At the r2SCAN+U level, rhombohedral LiCr(CO3)2 (space group R-3) shows a shear modulus G of 55 GPa and an elastic modulus of 135 GPa.
At the r2SCAN level, the tetragonal UCo2Ge2(001) surface (space group I4/mmm) shows a surface energy of 1.6 J/m².